{"compound": "c-BN", "system": "substitutional Cu on the B site, charge +1, spin 3/2, about Td symmetry, nucleus: B with 4 N at 1.54 to 1.57 Å, 2.61 Å from the atom with the most spin, mean of 12 alike", "method": "HSE06", "remark": "in a test radical the isotropic part was over 25% off the all-electron value", "¹¹B Fermi contact term A_iso [MHz]": -4.00, "A_dip(¹¹B) (A∥ = A_iso + 2A_dip) [MHz]": 0.93}